Simulation summary

* monoclinic hafnium dioxide, Ir<sub>i</sub> center, total spin moment of 0 μB in the +3 charge state and 1 μB in the +2 charge state: DFT-r2SCAN (remark: a lower electronic state was found; such values missed their lab check) reorganisation energy λ for q = +3, starting at the q = +2 equilibrium geometry 1.60 eV, Huang–Rhys factor on the q = +3 potential energy surface, starting from the q = +2 structure 40, effective vibrational energy ħΩ of the charge +3 state along the +3/+2 configuration coordinate 35 meV, reorganisation energy λ for q = +2, starting at the q = +3 equilibrium geometry 2.36 eV, Huang–Rhys factor on the q = +2 potential energy surface, starting from the q = +3 structure 60, effective vibrational energy ħΩ of the charge +2 state along the +3/+2 configuration coordinate 37 meV